First-principles data

HfO2/SiO2 gate stack on Si(110), O vacancy (charge +2; 1.5 Å into the amorphous HfO2 from the SiO2/HfO2 interface nearest the channel's upper face; nearest its centre are Hf at 2.1 Å, O at 2.1 Å and Hf at 2.2 Å) in a stack by PBEsol on HSE06 geometries (remark: atoms' shifts narrowly missed their lab check; one small model of the interface) => defect-induced initial-state Hf 4f CLS of a single atom at 2.1 Å from the centre of the defect 0.67 eV, defect-induced initial-state O 1s CLS of a single atom at 2.1 Å from the centre of the defect 1.34 eV, defect-induced initial-state Hf 4f CLS of a single atom at 2.2 Å from the centre of the defect 1.01 eV, defect-induced initial-state Hf 4f CLS of a single atom at 2.4 Å from the centre of the defect 0.28 eV, defect-induced ΔE_B(O 1s) (initial state, one atom 2.4 Å from the defect center, lower of 2 distinct values there) 0.41 eV, initial-state O 1s core-level shift (CLS) in binding energy due to the defect for a single atom at 2.4 Å from its centre (higher in value of 2 inequivalent sites there) 0.64 eV